Computed values

Calculations on Au2Be (I4/mmm) with RPBE (remark: not checked against measurements) yield a combined area of the spin-up and spin-down Fermi surfaces of 34.0 Å⁻², an average Fermi velocity of 12.3 ×10⁵ m/s and a N(EF) of 0.266 states/(eV atom).
Calculations on Cu2HfIn (Fm-3m) with r²SCAN (remark: not checked against measurements) yield a combined area of the spin-up and spin-down Fermi surfaces of 24.3 Å⁻², an average Fermi velocity of 8.00 ×10⁵ m/s and a N(EF) of 0.302 states/(eV atom).
Calculations on AlLi2Pd (F-43m) with r2SCAN + spin-orbit coupling (remark: not checked against measurements) yield a combined area of the spin-up and spin-down Fermi surfaces of 36.9 Å⁻², an average Fermi velocity of 9.72 ×10⁵ m/s and a N(EF) of 0.348 states/(eV atom).
With RPBE, we obtain for η2-AlCu (remark: not checked against measurements) a combined area of the spin-up and spin-down Fermi surfaces of 24.9 Å⁻², an average Fermi velocity of 11.1 ×10⁵ m/s and a N(EF) of 0.218 states/(eV atom).
Calculations on CsCl-type AlOs with PBEsol (remark: not checked against measurements) yield a combined area of the spin-up and spin-down Fermi surfaces of 55.5 Å⁻², an average Fermi velocity of 8.28 ×10⁵ m/s and a N(EF) of 0.640 states/(eV atom).
Calculations on Ru2Si2Y (I4/mmm) with RPBE (remark: not checked against measurements) yield a combined area of the spin-up and spin-down Fermi surfaces of 22.7 Å⁻², an average Fermi velocity of 5.52 ×10⁵ m/s and a N(EF) of 0.466 states/(eV atom).
Calculations on bct In with RPBE (remark: not checked against measurements) yield a combined area of the spin-up and spin-down Fermi surfaces of 38.1 Å⁻², an average Fermi velocity of 15.1 ×10⁵ m/s and a N(EF) of 0.475 states/(eV atom).
With r²SCAN, we obtain for Pt8Ti (I4/mmm) (remark: not checked against measurements) a combined area of the spin-up and spin-down Fermi surfaces of 40.5 Å⁻², an average Fermi velocity of 5.49 ×10⁵ m/s and a N(EF) of 0.958 states/(eV atom).
With r2SCAN + spin-orbit coupling, we obtain for Al6Re (Cmcm) (remark: not checked against measurements) a combined area of the spin-up and spin-down Fermi surfaces of 10.5 Å⁻², an average Fermi velocity of 5.87 ×10⁵ m/s and a N(EF) of 0.202 states/(eV atom).
Calculations on AlAu2Ti (Fm-3m) with RPBE (remark: not checked against measurements; the lattice has imaginary phonons at 295 K in one or more functionals) yield a combined area of the spin-up and spin-down Fermi surfaces of 23.1 Å⁻², an average Fermi velocity of 5.14 ×10⁵ m/s and a N(EF) of 0.521 states/(eV atom).
Calculations on Al2Pt3Sr (P6/mmm) with TASK (remark: not checked against measurements; the lattice has imaginary phonons at 295 K in one or more functionals) yield a combined area of the spin-up and spin-down Fermi surfaces of 20.8 Å⁻², an average Fermi velocity of 11.3 ×10⁵ m/s and a N(EF) of 0.234 states/(eV atom).
Calculations on Be2Hf (P6/mmm) with LAK (remark: not checked against measurements; the lattice has imaginary phonons at 295 K in one or more functionals) yield a combined area of the spin-up and spin-down Fermi surfaces of 34.4 Å⁻², an average Fermi velocity of 6.20 ×10⁵ m/s and a N(EF) of 0.458 states/(eV atom).
With r²SCAN, we obtain for InIrLi2 (F-43m) (remark: not checked against measurements) a combined area of the spin-up and spin-down Fermi surfaces of 26.5 Å⁻², an average Fermi velocity of 8.91 ×10⁵ m/s and a N(EF) of 0.292 states/(eV atom).
Calculations on MnP-type RhSi with PBEsol (remark: not checked against measurements) yield a combined area of the spin-up and spin-down Fermi surfaces of 10.0 Å⁻², an average Fermi velocity of 3.40 ×10⁵ m/s and a N(EF) of 0.274 states/(eV atom).
Calculations on LaPd (Cmcm) with HSE06 (remark: not checked against measurements) yield a combined area of the spin-up and spin-down Fermi surfaces of 23.7 Å⁻², an average Fermi velocity of 6.70 ×10⁵ m/s and a N(EF) of 0.576 states/(eV atom).
Calculations on AlB2-type B2Sc with PBEsol (remark: not checked against measurements) yield a combined area of the spin-up and spin-down Fermi surfaces of 31.5 Å⁻², an average Fermi velocity of 6.36 ×10⁵ m/s and a N(EF) of 0.319 states/(eV atom).
Calculations on Heusler AlNi2Sc with LAK (remark: not checked against measurements) yield a combined area of the spin-up and spin-down Fermi surfaces of 33.7 Å⁻², an average Fermi velocity of 5.16 ×10⁵ m/s and a N(EF) of 0.556 states/(eV atom).
With HSE06, we obtain for L12 LaSn3 (remark: not checked against measurements; the lattice has imaginary phonons at 295 K in one or more functionals) a combined area of the spin-up and spin-down Fermi surfaces of 31.6 Å⁻², an average Fermi velocity of 11.1 ×10⁵ m/s and a N(EF) of 0.555 states/(eV atom).
With LAK, we obtain for B2 AuZn (remark: not checked against measurements; the lattice has imaginary phonons at 295 K in one or more functionals) a combined area of the spin-up and spin-down Fermi surfaces of 36.8 Å⁻², an average Fermi velocity of 16.0 ×10⁵ m/s and a N(EF) of 0.223 states/(eV atom).
Calculations on CSnTi2 MAX phase with HSE06 (remark: not checked against measurements) yield a combined area of the spin-up and spin-down Fermi surfaces of 23.3 Å⁻², an average Fermi velocity of 6.93 ×10⁵ m/s and a N(EF) of 0.334 states/(eV atom).
With RPBE, we obtain for alpha-CW (remark: not checked against measurements) a combined area of the spin-up and spin-down Fermi surfaces of 11.3 Å⁻², an average Fermi velocity of 5.32 ×10⁵ m/s and a N(EF) of 0.151 states/(eV atom).
Calculations on ZrCuGa (P63/mmc) with r2SCAN + spin-orbit coupling (remark: not checked against measurements; the lattice has imaginary phonons at 295 K in one or more functionals) yield a combined area of the spin-up and spin-down Fermi surfaces of 28.1 Å⁻², an average Fermi velocity of 4.46 ×10⁵ m/s and a N(EF) of 0.769 states/(eV atom).
Calculations on In3Pd2 (P-3m1) with RPBE (remark: not checked against measurements) yield a combined area of the spin-up and spin-down Fermi surfaces of 19.8 Å⁻², an average Fermi velocity of 8.88 ×10⁵ m/s and a N(EF) of 0.316 states/(eV atom).
With PBEsol, we obtain for YNi2Ge2 (I4/mmm) (remark: not checked against measurements) a combined area of the spin-up and spin-down Fermi surfaces of 28.1 Å⁻², an average Fermi velocity of 5.21 ×10⁵ m/s and a N(EF) of 0.646 states/(eV atom).
With RPBE, we obtain for Heusler AlPd2Zr (remark: not checked against measurements; the lattice has imaginary phonons at 295 K in one or more functionals) a combined area of the spin-up and spin-down Fermi surfaces of 27.0 Å⁻², an average Fermi velocity of 4.50 ×10⁵ m/s and a N(EF) of 0.704 states/(eV atom).
Calculations on CuPt7 (Fm-3m) with r²SCAN (remark: not checked against measurements) yield a combined area of the spin-up and spin-down Fermi surfaces of 60.7 Å⁻², an average Fermi velocity of 5.57 ×10⁵ m/s and a N(EF) of 1.24 states/(eV atom).
With LAK, we obtain for C15 ZrMo2 (Fd-3m) (remark: not checked against measurements) a combined area of the spin-up and spin-down Fermi surfaces of 24.9 Å⁻², an average Fermi velocity of 6.47 ×10⁵ m/s and a N(EF) of 0.487 states/(eV atom).
Calculations on L12 Al3Sc with PBEsol (remark: not checked against measurements) yield a combined area of the spin-up and spin-down Fermi surfaces of 23.4 Å⁻², an average Fermi velocity of 8.87 ×10⁵ m/s and a N(EF) of 0.310 states/(eV atom).
With HSE06, we obtain for LiPd2Sn (Fm-3m) (remark: not checked against measurements; the lattice has imaginary phonons at 295 K in one or more functionals) a combined area of the spin-up and spin-down Fermi surfaces of 36.8 Å⁻², an average Fermi velocity of 11.4 ×10⁵ m/s and a N(EF) of 0.316 states/(eV atom).
With r2SCAN + spin-orbit coupling, we obtain for PbPt (P63/mmc) (remark: not checked against measurements) a combined area of the spin-up and spin-down Fermi surfaces of 28.5 Å⁻², an average Fermi velocity of 8.79 ×10⁵ m/s and a N(EF) of 0.496 states/(eV atom).
With RPBE, we obtain for anti-rutile NTi2 (remark: not checked against measurements) a combined area of the spin-up and spin-down Fermi surfaces of 23.4 Å⁻², an average Fermi velocity of 3.75 ×10⁵ m/s and a N(EF) of 0.501 states/(eV atom).
Calculations on delta-Al3Ni2 with PBEsol (remark: not checked against measurements) yield a combined area of the spin-up and spin-down Fermi surfaces of 22.7 Å⁻², an average Fermi velocity of 7.93 ×10⁵ m/s and a N(EF) of 0.269 states/(eV atom).